Simulation summary

| crystal | symmetry | system | theory | remark | result |
|---|---|---|---|---|---|
| cubic Ni5U | F-43m, no. 216 | biaxially strained by +4.5% in the (111) plane | r2SCAN+SOC | - | mean atomic volume 13.1 Å³ per atom |
| triclinic AlCuSTe | P1, no. 1 | - | r2SCAN | doubtful | hole eff. mass (directional harmonic avg.) 0.668 mₑ |
| tetragonal Al5Cu3Pt2 | P4/mmm, no. 123 | uniaxial strain ε = +3.6% along [110] | MACE-MPA-0 (machine-learned potential) | - | mean atomic volume 14.0 Å³ per atom |
| orthorhombic V3Mo5 | Cmmm, no. 65 | - | r2SCAN | - | cell parameter a 6.169 angstrom; cell length b 8.718 angstrom; c lattice constant 4.371 angstrom; crystal density 8.936 g/cm3; average nearest-neighbor distance ⟨dNN⟩ 2.656 angstrom |